Calculated properties

When Tl substituting for Ga (4-fold site) in Sr2Rh4ZnGa3 (C222) (1 in 9) is calculated with r2SCAN, the density of states within about 0.4 eV of the Fermi level is 0.348 states/eV per atom.
When the (101) face of tetragonal AtFRa (No. 129) (8.3 Å thick) is calculated with r2SCAN, the electron affinity is 1.10 eV.
When a neutral Ir vacancy (VIr) in tetragonal Mg4IrCu3 intermetallic (No. 123) (vs. pure elements, 32 atoms/cell) is calculated with BLYP (remark: doubtful: it includes the strain energy of another functional's geometry), the defect formation energy is 1.21 eV.
When the (101) face of tetragonal Ag3Cu intermetallic (No. 129) (8.4 Å thick) is calculated with vdW-DF-C09, the work function is 4.29 eV.